Calculated properties

Compound & Space group & Functional & Average of the 6 shortest interatomic distances from the S site [Å] \\
\hline
ordered Rb$_{0.5}$K$_{0.5}$LaS$_{2}$ & C2/m & PBE & 3.134 \\
ordered Sn$_{0.25}$Ge$_{0.75}$S & Pm & PBEsol & 2.756 \\
C1 Hf4 S5 Zr2 & Cm & r2SCAN & 2.653 \\
Bi2CS & Cm & PBE & 2.983 \\
Sn4PbGeS6 & C2/m & r2SCAN & 2.916 \\